Computed values

Formula, Space group, System, Functional, Result
AlGaP2, #115, +3.6% biaxial (110) strain at constant perpendicular cell length, optB88-vdW, directionally averaged hole effective mass (harmonic mean) 0.221 m0; E_strained − E_unstrained 28.22 meV per atom; average in-plane stress (tensile positive) 5.402 GPa
SnMgN2, #166, -, PET-OMat-S (machine-learned potential), E_f -0.31 eV atom⁻¹